DFT results

We ran r²SCAN on the (11-20) surface of CuBe3AlO5 (R3m) and found that its valence band maximum below the vacuum level is 4.6 eV.